Calculated properties

- SiO2(101) (α-cristobalite, 4.9 F/nm²), etch step (*O)SiF3 + HF(g) + NH3(g) → *OH + NH3(g) + SiF4(g) (HF breaking the last Si-O back bond, with NH3 as the proton's relay; once the site has reacted with 2 HF), 1.63 nm² surface cell: RPBE//r2SCAN+rVV10 (remark: not checked against measurements) energy of reaction for infinitely separated reactants and products -0.54 eV, reaction energy from separated reactants to adsorbed products -0.68 eV, desorption energy E_des of both gas-phase products 0.14 eV